DFT results

a-InGaZnO4 cooled at a rate of 3 × 10¹² K/s, Ga atom (bonded to 4 O; 3.24 Å from the defect) at an O vacancy (charge 0; the missing O was bonded to 1 In, 1 Ga and 2 Zn; nearest metals Zn at 1.4 Å, Zn at 1.7 Å, In at 2.3 Å, Ga at 2.7 Å and Ga at 3.1 Å) by r²SCAN (remark: not checked against measurements; a learned potential made the glass; includes a lasting rearrangement of the glass; with the core hole its sign may differ) → initial-state gallium 1s core-electron binding energy minus its mean value in the film without defects -0.15 eV, Ga 1s BE shift (initial state only, same atom, defective minus pristine) 0.03 eV